{"compound": "CsAuBr3", "space_group": "Pm-3m, #221", "method": "r²SCAN+rVV10", "average volume per atom [Å3/atom]": 31}
{"compound": "Rb3NbTe4", "space_group": "Cmc21", "method": "r²SCAN+rVV10", "average volume per atom [Å3/atom]": 42}